ion-pair production in the gas phase (e + SbCl₅ → SbCl₄⁺ + Cl⁻ + e)
functional: PBE0-D3(BJ)//ωB97X-D3(BJ)
remark: not checked against measurements
thermochemical threshold at 0 K: 7.08 eV

rhodium (Fm3̄m), Be_Rh at the (111) CTB
functional: DFT-r2SCAN
remark: not checked against measurements
segregation energy at the site closest to the fault plane (negative = bound): -0.092 eV

amorphous InGaZnO4, O atom (bonded to 3 In and 1 Zn; 3.68 Å from the defect) at interstitial H (charge -1; as H on metal; nearest metals In at 1.9 Å, In at 2.2 Å, Ga at 2.6 Å, Ga at 2.6 Å and Zn at 2.8 Å)
functional: LAK on r²SCAN geometries
remark: such values missed their lab check; a learned potential made the glass; usually not the lowest form at this charge
¹⁷O quadrupolar coupling constant C_Q: 2.75 MHz

reaction Ta(N(CH3)2)5(g) + 3 Al(CH3)3(g) → Al3Ta(s) + 5 CH3NCH2(g) + 2 C2H6(g) + 5 CH4(g)
functional: RPBE//rev-vdW-DF2
remark: this method missed its lab check, putting depositions too far uphill
reaction energy (electronic): -0.75 eV
free energy of reaction, ΔGr, at 200 °C and a partial pressure of 1 bar for each gas: -5.69 eV
free energy of reaction, ΔGr, at 300 °C and a partial pressure of 1 bar for each gas: -6.65 eV
free energy of reaction, ΔGr, at 400 °C and a partial pressure of 1 bar for each gas: -7.60 eV